Computed values

| compound | space group | system | theory | result |
|---|---|---|---|---|
| ThCu4Al8 | I4/mmm | (100) surface plane | DFT (r2SCAN) | E_ads(F) from r2SCAN -2.249 eV |
| InRuO4 | P2_1/c | - | hybrid DFT (HSE06) | calculated electronic band gap 1.76 eV |